Calculated properties

PbSiGe2(010) (Cm), film 8.4 angstroms in thickness
functional: r²SCAN
remark: doubtful
near-Fermi-level density of states (DOS, window half-width ≈ 0.2 eV): 0.149 states/eV per atom

cadmium(001) (I4/mmm), film 7.2 angstroms in thickness
functional: GGA-PBEsol
near-Fermi-level density of states (DOS, window half-width ≈ 0.2 eV): 0.445 states/eV per atom

Ag2F (P-3m1)
functional: PBE+D4
near-Fermi-level density of states (DOS, window half-width ≈ 0.2 eV): 0.123 states/eV per atom

TiIrSi2, (100)-oriented slab, around 8 Å in thickness, indices relative to the ordered structure's axes, outermost Ir exchanged for Pt
functional: GGA-PBEsol
near-Fermi-level density of states (DOS, window half-width ≈ 0.2 eV): 0.580 states/eV per atom